DFT results

clean GaAs(110), F atom (bonded to Ga of the surface) of the adsorbed product of the step WF6 → WF5* + F*, adsorbed at an areal density of 0.74/nm² / r2SCAN+rVV10 (remark: the product may have lower forms) / F(adsorbate)-Ga(surface) bond distance 1.77 Å / z coordinate relative to the highest non-hydrogen atom of the slab without adsorbate 1.1 Å